Calculated properties

[r2SCAN] Mg-Pt-Au-In compound Mg3PtAu2In3 (P-62m): E_f = -0.52 eV atom⁻¹
[r2SCAN] Th3In2Po3 (P4/mmm): E_f = -0.73 eV atom⁻¹
[r2SCAN] CaGeN2 (I-42d): E_f = -0.80 eV atom⁻¹
[r²SCAN+rVV10] La-Ru-Ir compound La2RuIr (I4/mmm): E_f = -0.30 eV atom⁻¹
[r²SCAN+rVV10] Sn2SiO4 (C2/c): E_f = -2.06 eV atom⁻¹
[r2SCAN] lead lutetium vanadium oxide (PbLu3V4O16) (I-42m): E_f = -2.91 eV atom⁻¹
[r2SCAN] AgMg2InTe4 (Pmn21): E_f = -0.71 eV atom⁻¹
[HSE06+D3] Bi2TlO2Cl5 (C2221): E_f = -1.12 eV atom⁻¹
[r2SCAN] Be2Y2SiO7 (P21): E_f = -3.39 eV atom⁻¹
[r2SCAN] Sc-Cu compound ScCu2 (I4/mmm): E_f = -0.24 eV atom⁻¹
[r²SCAN+rVV10] La2CCl2 (Immm): E_f = -1.73 eV atom⁻¹
[r2SCAN] europium tin phosphide (EuSn2P2) (P-3m1): E_f = -0.60 eV atom⁻¹
[r2SCAN] Y2Al3C3N (P-6m2): E_f = -0.69 eV atom⁻¹
[r2SCAN] calcium zinc oxysulfide (P63mc): E_f = -2.10 eV atom⁻¹
[r2SCAN] cesium bismuth fluoride (CsBi2F7) (P21), without spin polarization: E_f = -2.66 eV atom⁻¹
[r²SCAN+rVV10] ThN2H2 (P21/m): E_f = -1.05 eV atom⁻¹